## Al5Se8 (F-43m)
TM results
remark: doubtful: it includes the strain energy of another functional's geometry
energy of formation: -0.77 eV/atom

## K2NaBP2 (C2/m), neutral K vacancy (8-fold site), 36-atom cell
r2SCAN+rVV10 results
calculated widest gap near the Fermi level: 2.195 eV
calculated gap between filled and empty levels: 0.000 eV